crystal & space group & theory & remark & ΔH$_f$ [eV per atom] \\
\hline
CuRb$_5$As$_2$ & R-3m, no. 166 & MACE-MPA-0 (machine-learned potential) & - & -0.28 \\
Ag2ScSbSe4 & Cmme & r2SCAN & - & -0.69 \\
CuCaOS & P4/nmm, no. 129 & SevenNet-0 (machine-learned potential) & - & -1.12 \\
AlFe$_8$ & I4/mmm, no. 139 & optB88-vdW & doubtful: it includes the strain energy of another functional's geometry & -0.08 \\